SrCu2O2 [#141], under biaxial strain of +1% in the (110) plane / r2SCAN / E(ε) − E(0) 1.220 meV/atom / half-trace of the in-plane stress tensor (compression negative) 1.408 GPa
Ru2CoNiSi8 [#8], under uniaxial strain of +1% in the [010] direction / PET-OMat-S (machine-learned potential) / E(ε) − E(0) 0.615 meV/atom / longitudinal stress in uniaxial tension (+) or compression (−) 1.465 GPa
BN [#216], under biaxial strain of +3% in the (111) plane / CHGNet 0.3.0 (machine-learned potential) / E(ε) − E(0) 23.56 meV/atom / half-trace of the in-plane stress tensor (compression negative) 20.46 GPa
Mo2C [Pbcn], +1.5% uniaxial strain along [100] / PET-MAD-S 1.6 (machine-learned potential) / E(ε) − E(0) 1.863 meV/atom / longitudinal stress in uniaxial tension (+) or compression (−) 3.070 GPa
ordered Zr0.5Ti0.5Si0.5Ge0.5 [#25], +3% axial strain along [100] at fixed cross-section / PET-OMat-S (machine-learned potential) / E(ε) − E(0) 9.750 meV/atom / longitudinal stress in uniaxial tension (+) or compression (−) 5.767 GPa
Zn6SeS2Te3 [#157], under biaxial strain of +0.8% in the (0001) plane / PET-OMat-S (machine-learned potential) / E(ε) − E(0) 1.089 meV/atom / half-trace of the in-plane stress tensor (compression negative) 0.845 GPa
SiO2 [#181], +2.4% axial strain along [1-100] at fixed cross-section / PBE / E(ε) − E(0) 4.655 meV/atom / longitudinal stress in uniaxial tension (+) or compression (−) 4.746 GPa
Fe2PtNi [#65], under biaxial strain of -3% in the (010) plane / EAM (force field) / E(ε) − E(0) 8.875 meV/atom / half-trace of the in-plane stress tensor (compression negative) -4.438 GPa
hexagonal diamond Si [P63/mmc], +3.6% biaxial strain in the (0001) plane, other dimensions held / PBEsol / E(ε) − E(0) 35.59 meV/atom / half-trace of the in-plane stress tensor (compression negative) 7.377 GPa
AlV3O6 [#146], under uniaxial strain of -1.2% in the [0001] direction / SevenNet-0 (machine-learned potential) / E(ε) − E(0) 0.742 meV/atom / longitudinal stress in uniaxial tension (+) or compression (−) -1.897 GPa
AlSb, under biaxial strain of +4.5% in the (111) plane / PBEsol / E(ε) − E(0) 39.04 meV/atom / half-trace of the in-plane stress tensor (compression negative) 4.457 GPa
SnGeSiN4 [#6], ε_biax = +4.5% in the (100) plane, all other strains zero / PET-OMAD-S (machine-learned potential) / E(ε) − E(0) 59.93 meV/atom / half-trace of the in-plane stress tensor (compression negative) 15.15 GPa
Cs2AgScCl6 [P4/mmm], +1.5% biaxial strain in the (001) plane / SevenNet-0+D3(BJ) (machine-learned potential) / E(ε) − E(0) 2.600 meV/atom / half-trace of the in-plane stress tensor (compression negative) 0.927 GPa
KLaSi4 [#47], ε_biax = +3% in the (100) plane, all other strains zero / PBE (remark: doubtful) / E(ε) − E(0) 10.59 meV/atom
LaAlO3 [I4/mcm], +4.5% shear strain between [110] and [001] / r2SCAN / E(ε) − E(0) 10.04 meV/atom / tangential stress 7.031 GPa
ZrSSe, sheet, +2% biaxial strain in its plane / SevenNet-l3i5+D3(BJ) (machine-learned potential) / E(ε) − E(0) 7.608 meV/atom / mean in-plane 2D stress (positive = tensile) 1.477 N/m
ordered NaBr0.25Cl0.75 [#221], under biaxial strain of +1.5% in the (001) plane / PET-MAD-S 1.6 (machine-learned potential) / E(ε) − E(0) 1.937 meV/atom / half-trace of the in-plane stress tensor (compression negative) 0.849 GPa
Fe3Ni2 [#123], under biaxial strain of +1% in the (001) plane / PBEsol (remark: doubtful) / E(ε) − E(0) 1.937 meV/atom
KLaTi2O6 [#38], under biaxial strain of -1% in the (001) plane / vdW-DF-C09 / E(ε) − E(0) 2.887 meV/atom / half-trace of the in-plane stress tensor (compression negative) -4.032 GPa
ordered TiSnS3.5Se0.5, freestanding sheet, +3.2% uniaxial strain along the shortest lattice vector, other dimensions fixed / LDA (remark: doubtful) / E(ε) − E(0) 7.227 meV/atom
ordered Hg0.125Cd0.875S0.75Te0.25 [#156], under biaxial strain of +2% in the (0001) plane / Stillinger-Weber (force field) / E(ε) − E(0) 7.253 meV/atom / half-trace of the in-plane stress tensor (compression negative) 2.095 GPa
Ga2S2Te [#109], under biaxial strain of -3.6% in the (001) plane / MACE-MPA-0+D3(BJ) (machine-learned potential) / E(ε) − E(0) 15.47 meV/atom / half-trace of the in-plane stress tensor (compression negative) -2.830 GPa
MnO [#166], under biaxial strain of -2% in the (0001) plane / PBE / E(ε) − E(0) 7.354 meV/atom / half-trace of the in-plane stress tensor (compression negative) -5.357 GPa
GeSi8C [Imm2], +2.25% shear strain between [010] and [100] / PET-OMAD-S (machine-learned potential) / E(ε) − E(0) 1.201 meV/atom / tangential stress 0.924 GPa